First-principles data

Q: What does GGA-PBEsol give for Al4Ir5Zn (space group No. 123)?
A: The bulk elastic modulus is 245 GPa.

Q: What does GGA-PBEsol give for the (100) surface of BaCdAsF (space group P4/nmm) (10.9 Å film)?
A: The surface energy σ is 0.68 J m-2.

Task: estimate the HSE result for AlNb2 (space group No. 140).
Answer: electronic DOS in a window of about ±0.4 eV centered on the Fermi energy 0.529 states/eV per atom

Task: estimate the HISS result for a neutral vanadium vacancy (Vac(V)) (next to 1 Cr, 4 Mn and 9 V) in CrMnV4 (space group No. 123) (24-site supercell).
Answer: electronic DOS in a window of about ±0.4 eV centered on the Fermi energy 0.681 states/eV per atom